Simulation summary

| Formula | Space group | Theory | Remark | Result |
|---|---|---|---|---|
| ZrTi$_{4}$Se$_{10}$ | P$\bar{3}$m1, no. 164 | HSE06 | doubtful: it includes the strain energy of another functional's geometry | formation enthalpy -1.32 eV atom⁻¹ |
| Zr3SSe5 | Cm | r2SCAN+D3(BJ) | - | ⟨d$_{NN}$⟩ (Zr site, 6-fold coordination) 2.668 Å |